First-principles data

hydroxylated bixbyite In2O3(111), with 3.4 bridging OH per nm², surface In atom (bonded to 5 O; 1.5 Å below the adsorbate-free surface's top heavy atom) beside the adsorbed product of the step O-H* + Hf(NEtMe)4 → O-Hf(NEtMe)3* + HNEtMe, coverage 0.56 per nm² | r2SCAN ΔSCF on r2SCAN+rVV10 geometries (remark: its lab check passed, but had no case like this; its calibration, in a metal, may not carry over; the product may have lower forms; less sure, as electrons probably drifted into a level that the hole pulls down) | core-level In 3d5/2 binding energy (from the vacuum level of the adsorbate-free surface, calibrated to one measured line): 448.63 eV
am-InGaZnO4 with a surface OH concentration of 6.9 per nm², surface In atom (bonded to 5 O; 4.1 Å below the adsorbate-free surface's top heavy atom; one of 2 alike) beside the adsorbed product of the step O-H* + O-Mg(C5H5)* → (O)2Mg* + CpH (earlier: MgCp2 binds at O-H and loses Cp as CpH), at a coverage of 0.86/nm² | PBEsol ΔSCF on r2SCAN+rVV10 geometries (remark: its lab check passed, but had no case like this; one small patch, and a learned potential made the glass; the surface is metastable, as it has a lower form; its calibration, in a metal, may not carry over; the product may have lower forms) | core-level In 3d5/2 binding energy (from the vacuum level of the adsorbate-free surface, calibrated to one measured line): 448.81 eV